{"compound": "monoclinic Sn5GeN8", "space_group": "#6", "method": "PBE", "electron band mass [m_e]": 0.11}
{"compound": "monoclinic Ge3Sn3N8", "space_group": "#6", "method": "PBEsol+D3", "electron band mass [m_e]": 0.17}
{"compound": "orthorhombic GeSe", "method": "PBE", "electron band mass [m_e]": 0.21}
{"compound": "cubic CoVSi", "space_group": "#216", "method": "PBE", "electron band mass [m_e]": 0.36}